{"compound": "PtAl2", "space_group": "Fm-3m", "system": "fluorite-type structure, in tension along [221], other stresses relaxed", "method": "r²SCAN", "true tensile stress at 1% strain [GPa]": 1.33, "true tensile stress at 2.5% strain [GPa]": 3.22, "true tensile stress at 5% strain [GPa]": 6.57, "true tensile stress at 7.5% strain [GPa]": 9.44, "true tensile stress at 10% strain [GPa]": 11.4}
{"compound": "Ni3Si (trinickel silicide)", "space_group": "Pm-3m", "system": "L1_2 phase, under uniaxial tensile stress along [100]", "method": "GGA-PBEsol", "remark": "past the first instability in r2SCAN", "true tensile stress at 5% strain [GPa]": 11.9, "true tensile stress at 7.5% strain [GPa]": 17.9, "true tensile stress at 10% strain [GPa]": 23.5, "true tensile stress at 12.5% strain [GPa]": 28.4, "true tensile stress at 15% strain [GPa]": 32.7, "true tensile stress at 17.5% strain [GPa]": 36.0}
{"compound": "gas-phase dissociative ionization e⁻ + BCl2(hmds) → BCl(hmds)⁺ + Cl + 2 e⁻", "system": "hmds: bis(trimethylsilyl)amido", "method": "PBE0-D3(BJ)//ωB97X-D3(BJ)", "remark": "not checked against measurements", "thermochemical onset at 0 K [eV]": 10.26}
{"compound": "an O vacancy with added 2 H near the interface of Al2O3 on GaN(0001)", "system": "0.8 Å into the amorphous Al2O3 from interface 1, the Ga face, (0001), of GaN against Al2O3", "method": "HSE", "remark": "one site in one model; a lower structure may be missing; the passivant doesn't stay bonded at the defect; a nearby site is lower; a lower state of another sort isn't counted; includes a wider rearrangement of the stack; not checked against measurements", "binding energy (positive if bound) relative to 2 separate atoms of interstitial H 5.1 Å into the amorphous Al2O3 (Fermi level at the VBM of GaN) [eV]": -3.45}
{"compound": "interface diffusion of C along the Ir(111)‖3C-SiC(111) coincidence interface (Si-terminated 3C-SiC)", "system": "4:3 lattice match, 30° rotation, strains of 1.9% and 1.9% in SiC", "method": "r²SCAN", "remark": "this method missed its lab check; an idealized interface", "ΔE_seg (reference: most stable solute site in bulk Ir, negative = segregation favored) [eV]": -0.90}
{"compound": "gaseous Se(SH)2", "system": "name: bis(sulfanyl)selenium", "method": "binary-encounter-Bethe (BEB) theory on G0W0 levels//ωB97X-D3(BJ)", "remark": "not checked against measurements", "total electron-impact ionization cross section at 10 eV [Å²]": 0.157, "total electron-impact ionization cross section at 12 eV [Å²]": 1.27, "total electron-impact ionization cross section at 15 eV [Å²]": 3.33, "total electron-impact ionization cross section at 20 eV [Å²]": 6.59, "total electron-impact ionization cross section at 30 eV [Å²]": 10.6, "total electron-impact ionization cross section at 50 eV [Å²]": 13.0}
{"compound": "the gas-phase protolysis SnCl2 + HN(CH3)2 → Sn(N(CH3)2)Cl + HCl", "method": "collision-limit rate theory on ωB97M-V//ωB97X-D3(BJ)", "remark": "this method missed its lab check on rates; no saddle was found, and the real rate may be far lower", "log₁₀ of the upper-bound fraction of reactive collisions at 100 °C (infinite-pressure limit)": -11.4, "log₁₀ of the upper-bound fraction of reactive collisions at 200 °C (infinite-pressure limit)": -9.3, "log₁₀ of the upper-bound fraction of reactive collisions at 300 °C (infinite-pressure limit)": -7.9, "log₁₀ of the upper-bound fraction of reactive collisions at 400 °C (infinite-pressure limit)": -6.9}
{"compound": "MoF5* → MoF4* + F* on Mo(110) precovered with 10.7 NH/nm²", "system": "in-plane cell area 1.12 nm²", "method": "r2SCAN+rVV10//rev-vdW-DF2", "remark": "the same calculation in rev-vdW-DF2 missed its lab check on clean surfaces' barriers; the barrier may be too high, as the path starts above the reactants' lowest state; the saddle has no imaginary mode on a rigid slab; the layer rearranges into a higher form than its reference, and a lower one may exist", "transition-state energy referenced to the vapour-phase reactant [eV]": -2.46, "change in transition-state energy from the clean surface, with both energies relative to the gas [eV]": 1.98}
{"compound": "the reaction Ir(cyclo[CH2CH2CHCHCH2CHCHCH])(EtCp)* → Ir(EtCp)* + cyclo[CH2CH2CHCHCH2CHCHCH]* on Ir(100)", "method": "rev-vdW-DF2", "remark": "DFT didn't follow the whole path", "breaking Ir-C bond distance at the TS [Å]": 2.18, "absolute value of the transition-state imaginary frequency, frozen slab [cm-1]": 161, "total net Bader charge of the adsorbed species in the TS geometry [e]": -0.08, "ZPVE correction to the forward barrier height [eV]": 0.00}
{"compound": "H/Si0.5Ge0.5(100)-(2×1) with two H per dimer (one on each atom)", "system": "band of the Ge-H stretch of GeH bonded to three Si (one mode per cell) at the reacting site before the step Si-H* + Hf(NEtMe)4 → Si-Hf(NEtMe)3* + HNEtMe, in-plane cell area of 1.2 nm²", "method": "GGA-PBEsol", "remark": "not checked against measurements; one random arrangement of the alloy; rough, from few k-points", "IIR per cell (in-plane, x + y) [km/mol]": 65}
{"compound": "(101) surface of α-cristobalite SiO2 with 4.9 Q³ silanols/nm²", "system": "band of the Hf-O stretch of OH bonded to Hf (one mode per cell) at the reacting site after the step Hf-O-H* + Hf(NMe2)4 → Hf-O-Hf(NMe2)3* + HNMe2 (earlier: HfCl4 binds at O-H and loses Cl as HCl, then H2O replaces the grafted group's Cl with OH, releasing HCl (three times)), in-plane cell area of 1.6 nm²", "method": "rev-vdW-DF2", "remark": "not checked against measurements; the product may have lower forms; less sure, as it couples to atoms that were held", "out-of-plane IR intensity per cell [km/mol]": 0.5}
{"compound": "AlN (aluminum nitride)", "system": "Al-site Y adjacent to Al-site Mg, charge -1, atom: N with 2 Al at 1.81 Å, 1 Mg at 2.03 Å and 1 Y at 2.12 Å, 2.0 Å from the defect", "method": "r²SCAN", "N Bader charge q (ground state) [e]": -2.22, "Δq_Bader(N) relative to the pristine bulk [e]": 0.18}